Simulation summary

According to BLYP+D3, GeGaSbSe (P3m1, trigonal) (remark: doubtful: it relaxed to a cell whose proportions differ from the given one's by over 8%; without LO-TO splitting) has a highest optical phonon frequency at Γ of 276 cm^-1.
According to DFT-LDA, the V-Fe-Rh-Pt compound VFeRhPt (Pmmm, orthorhombic) (remark: doubtful) has an enthalpy of formation of -0.38 eV per atom.
According to sX-LDA, SrLaZn2Si2 (P-3m1) (+2.25% biaxial strain in the (0001) plane, other dimensions held) has a calculated electronic band gap of 0.00 eV.
At the r2SCAN meta-GGA level, PbSr4O5 (C2/m) shows an enthalpy of formation of -2.64 eV per atom.
According to BEEF-vdW, Ga2SbAs (P-6m2, hexagonal) (on the lattice of Al2SbAs) has a N(E) within ~0.4 eV of EF of 0.443 states/eV per atom.
At the MACE-MPA-0 (machine-learned potential) level, Pb3Sn2Se5 (lead tin selenide) (I4/mmm, tetragonal) (+1% biaxial strain in the (001) plane, other dimensions held) shows a ΔE vs. the undeformed cell of 2.058 meV/atom and an average of the two in-plane principal stresses (tension taken as positive) of 1.094 GPa.
According to TASK, ZnCd3TeSe3 (R3m, rhombohedral) has a calculated electronic band gap of 1.90 eV.
According to PET-OMat-S (machine-learned potential), Zr3O (zirconium oxide) (R-3c, rhombohedral) (+1.5% uniaxial strain along [11-20]) has a ΔE vs. the undeformed cell of 1.540 meV/atom and an applied uniaxial stress (σ > 0 for tension) of 1.833 GPa.
At the r2SCAN meta-GGA level, Ti2PtSiGe (Cmmm) shows a total energy with respect to the Pmc21-ordered phase of 5.759 meV/atom.
According to SOGGA11, U2NiCdSn2 (P-6m2) has a calculated electronic band gap of 0.00 eV.
According to r2SCAN meta-GGA, the Mg-Ta-Cu compound MgTaCu4 (F-43m, cubic) (-0.75% biaxial strain in the (001) plane) has a N(E) within ~0.2 eV of EF of 0.622 states/eV per atom, a ΔE vs. the undeformed cell of 1.176 meV/atom and an average of the two in-plane principal stresses (tension taken as positive) of -1.694 GPa.
At the HSE06+D3 level, C6H8N10O10 (P-1, triclinic) (+1.6% biaxial strain in the (010) plane, other dimensions held) shows a calculated electronic band gap of 3.61 eV.
At the r2SCAN meta-GGA level, BaCo2Si (barium cobalt silicide) (P6_3/mmc, hexagonal) (-1.2% biaxial strain in the (0001) plane) (remark: doubtful) shows an orbital moment m_orb of the most strongly magnetic element of 0.052 Bohr magnetons, a ΔE vs. the undeformed cell of 5.351 meV/atom and an average of the two in-plane principal stresses (tension taken as positive) of -3.465 GPa.
At the HSE06+D3 level, C2H6Hg (P21/c) (at 1 GPa) (remark: doubtful) shows a harmonic mean of the directional hole effective masses of 2.681 m0.
According to optB86b-vdW, Zr4AsSe5 (C2/m) has a calculated electronic band gap of 0.00 eV.
According to TM, Al3N2As (Cmc21) (+2.25% biaxial strain in the (001) plane) has a volume per atom of 13.7 A^3/atom.
According to PET-OMat-S (machine-learned potential), TiCoPtZn (F-43m) (remark: not the ground state) has an enthalpy of formation of -0.57 eV per atom.
At the DFT-LDA level, AgAsF4 (P4/mmm, tetragonal) shows an enthalpy of formation of -1.72 eV per atom.
At the HSE06 hybrid DFT level, the Ti-Al compound Ti2Al7 (Fmmm, orthorhombic) (remark: doubtful: it includes the strain energy of another functional's geometry) shows an enthalpy of formation of -0.21 eV per atom.
At the PET-OMAD-S (machine-learned potential) level, Hf3TiRh4Si4 (hafnium titanium rhodium silicide) (Cc, monoclinic) shows an enthalpy of formation of -1.10 eV per atom.
At the rev-vdW-DF2 level, ScIn2S4 (R-3m) (on the lattice of ScIn2Se4) shows a N(E) within ~0.2 eV of EF of 0.542 states/eV per atom.
At the evGW@r2SCAN level, CCl2F2 (Fdd2, orthorhombic) shows a calculated minimum direct band gap of 11.16 eV.
At the PET-OMat-S (machine-learned potential) level, CoMo2Si2 (cobalt molybdenum silicide) (C2/m, monoclinic) (remark: without LO-TO splitting) shows a highest optical phonon frequency at Γ of 510 cm^-1.
At the HSE06 hybrid DFT level, LaBr3 (lanthanum bromide) (P6_3/mmc, hexagonal) shows a volumetric mass density of 5.400 g/cm^3, an average nearest-neighbor distance of 3.073 Å, a lattice constant a of 5.354 Å, a lattice constant c of 9.379 Å and a mean first-shell distance at the Br site of 3.394 Å. Experiment gives LaBr3 (hexagonal, P63/m) a density of 5.1 g/cm³ (298 K).
At the MS1 level, NaMoIn2F6 (sodium molybdenum indium fluoride) (Fm-3m, cubic) shows a volume per atom of 16.3 A^3/atom.
According to SevenNet-0 (machine-learned potential), FeAl2B2 (iron aluminum boride) (P4/mbm, tetragonal) has a volume per atom of 9.5 A^3/atom.
At the rev-vdW-DF2 level, BiTe2I4 (P-1, triclinic) shows an enthalpy of formation of -0.49 eV per atom.
According to r2SCAN meta-GGA, Eu2H3Br (P-3m1, trigonal) has a net magnetic moment μ of 2.33 μB per atom.
At the HSEsol level, Hf3TaBi2As2 (P3m1) shows a N(E) within ~0.2 eV of EF of 0.281 states/eV per atom.
According to DFT (PBEsol), YGe2 (yttrium germanide) (C2/m, monoclinic) has a volume per atom of 21.1 A^3/atom.
According to WC+SOC, BaCdGeS4 (P21/m) has a harmonic mean of the directional hole effective masses of 0.847 m0.
At the DFT (PBEsol) level, wurtzite MgTe (P6_3mc, hexagonal) (-1.5% uniaxial strain along [11-20]) shows a harmonic mean of the directional hole effective masses of 0.525 m0, a ΔE vs. the undeformed cell of 0.776 meV/atom and an applied uniaxial stress (σ > 0 for tension) of -0.492 GPa.